{"formula": "hydroxylated (-111) surface of monoclinic ZrO2, with 4.5 bridging OH groups per nm²", "case": "MoCl5 adsorbed on a full inhibitor layer of (dimethylamino)trimethylsilane (bound by SiMe3(NMe2) + H* → SiC3H9* + C2H7N; 3.0 per nm²), A = 1.33 nm² per cell", "xc": "r2SCAN+rVV10", "minimum Cl(molecule)–H(inhibitor) distance [Å]": 2.83, "z(Mo, precursor) − z(top heavy atom, undisturbed layer) [Å]": 2.8, "sum of the Bader net atomic charges over the adsorbed molecule [e]": -0.02}
{"formula": "NiAl(110) / TaN(0001) (WC type, Ta-terminated) coincidence interface containing interstitial B", "case": "interfacial solute density of one atom per 1.51 nm², 13:20 surface cells in coincidence at 16.1°, TaN side strained by 1.5% and -0.6%", "xc": "DFT-r2SCAN", "remark": "this method missed its lab check; an idealized interface, with no sites tried inside the TaN; the host has moments that may be an artifact; the conductor would break within itself first", "Rice-Wang change in work of separation per solute atom, solute on the NiAl fracture surface (negative if embrittling) [eV]": 0.99, "ΔW_sep (solute on the NiAl fracture surface) [J m⁻²]": 0.11}